| crystal | system | method | remark | oxygen-17 quadrupolar coupling C_Q [MHz] | electric-field-gradient (EFG) asymmetry η |
|---|---|---|---|---|---|
| amorphous InGaZnO4 (cooled at 270 K/ps) | O atom (bonded to 1 In, 1 Ga and 2 Zn; 2.86 Å from the defect) at interstitial H (charge -1; as a hydroxyl; nearest metals In at 2.6 Å, In at 2.7 Å, Ga at 2.8 Å, In at 2.8 Å and In at 3.0 Å) | r2SCAN meta-GGA | such values missed their lab check; a learned potential made the glass; metals trap two of the electrons, and in HSE06 such forms are almost never as stable as charge +1; includes a lasting rearrangement of the glass | -3.19 | 0.44 |